Q: What does RPBE on rescaled r2SCAN geometries give for a freestanding 0.65-nm-thick (110)-oriented thin film of zirconium(III) nitride in Fm-3m (4 monolayers, 300 K, transport along [001]) (remark: not checked against measurements; functionals differ widely on its moments)?
A: The ballistic conductance per unit width for a Fermi level shift of -0.2 eV is 4.89 G₀/nm, the ballistic conductance per unit width for a Fermi level shift of -0.1 eV is 5.45 G₀/nm, the ballistic conductance per unit width for a Fermi level shift of +0.1 eV is 7.02 G₀/nm and the ballistic conductance per unit width for a Fermi level shift of +0.2 eV is 7.22 G₀/nm.

Q: What does r2SCAN give for Sn on Ga's site with added F near the interface of amorphous SiO2 on amorphous InGaZnO4 (model 2) (distance from interface 1 into the amorphous InGaZnO4: 6.3 Å) (remark: one site in one model; shallow levels aren't counted; includes a wider rearrangement of the stack)?
A: The stable charge q between the valence and conduction band edges of a-InGaZnO4 is 0.00 e.

Q: What does r2SCAN + spin-orbit coupling give for Zr3O in R32 (relaxed using the r2SCAN functional)?
A: The average Fermi velocity is 2.52 ×10⁵ m/s.

Task: estimate the rev-vdW-DF2 result for an adlayer of NH on Si-terminated hexagonal MoSi2(10-11) (1.07 nm² cell) (remark: not checked against measurements; the surface itself rearranges; at best metastable in rev-vdW-DF2).
Answer: ΔEf per adsorbate at 18.7 nm^-2 vs. NH3(g) and H2(g), mean -0.16 eV

Task: estimate the LAK on r2SCAN geometries result for an O atom (bonded to 2 In and 2 Zn; 3.15 Å from the defect) at interstitial H (charge -1; as a hydroxyl; nearest metals Zn at 2.5 Å, In at 2.6 Å, In at 2.6 Å, Zn at 2.9 Å and Ga at 3.0 Å) in amorphous In-Ga-Zn oxide (In:Ga:Zn = 2:2:1) (remark: such values missed their lab check; a learned potential made the glass; metals trap two of the electrons, and in HSE06 such forms are almost never as stable as charge +1; includes a lasting rearrangement of the glass).
Answer: C_Q(¹⁷O) 2.95 MHz

Q: What does PBEsol give for the CsCl-type NiAl(110) / L12 Al3Sc(111) junction (listed from the bottom up, matched at 10:4 surface cells, strained by up to 0.6%, each crystal's close-packed rows turned from the last one's by 6°) (remark: the same calculation in r2SCAN missed its lab check; an idealized interface)?
A: The work of adhesion Wad of the NiAl (lower)/Al3Sc (upper) interface is 2.53 J m⁻².

Q: What does PBEsol give for TiO2 (rutile) ((110) film at +2% biaxial strain, space group Ima2, the ideal rutile cell's axes a ≤ b, single domain at 0 K and fixed strain) (remark: the same calculation in r2SCAN+rVV10 missed its lab check; functionals disagree on how polar it is; the cell is polar, so this may be a frozen ferroelectric's response; undoped rutile TiO2 comes out much too soft)?
A: The min. principal dielectric constant (static) is 147, the median eigenvalue of the static permittivity tensor εs is 173 and the static dielectric constant κ along the highest-permittivity principal axis is 690.

Q: What does B2GP-PLYP-D3(BJ)//ωB97X-D3(BJ) give for gaseous RuI2(CO)2 (name: dicarbonyldiiodoruthenium) (remark: not checked against measurements)?
A: The first vertical ionization energy is 8.36 eV, the AIE is 8.36 eV and the AEA is 3.10 eV.

Q: What does rev-vdW-DF2 give for NH2 on Si-terminated TiSi(210) (b < c < a setting)?
A: The q_ads (Bader) is -0.72 e, the ΔΦ (after minus before adsorption) at one adsorbate per 0.97 nm² is -0.54 eV and the highest unscaled harmonic adsorbate frequency ω_max is 3427 1/cm.

Q: What does PBEsol + Boltzmann transport with a constant relaxation time give for YMgTl in P-62m (relaxed using the r2SCAN functional) (remark: the same calculation in r2SCAN missed its lab check on Hall coefficients for a constant mean free path; the mean Hall coefficient's sign depends on the scattering that is assumed; so anisotropic that a polycrystal's value can lie far from the mean)?
A: The ordinary RH at 295 K (H ∥ a, low-field limit, negative if electron-like) is -32.0 ×10⁻¹⁰ m³/C, the ordinary Hall resistivity per unit field ρH/B at 295 K for weak B along c (negative for electron-like conduction) is 217 ×10⁻¹⁰ m³/C and the ordinary RH at 295 K (low-field limit, directional average, negative if electron-like) is 51.1 ×10⁻¹⁰ m³/C.

Q: What does PBE0-D3(BJ)//ωB97X-D3(BJ) give for the gas-phase ion-pair formation e⁻ + WF5(NEt2) → WF5⁻ + NEt2⁺ (rearranged) + e⁻ (remark: not checked against measurements)?
A: The thermodynamic energy threshold E_thr at 0 K is 5.98 eV.

Q: What does RPBE//rev-vdW-DF2 give for PF2O_ads on rhodium (211) (remark: the same calculation in rev-vdW-DF2 missed its lab check)?
A: The formation energy w.r.t. H2O(g) + PH3(g) + HF(g) + H2(g) is -1.90 eV.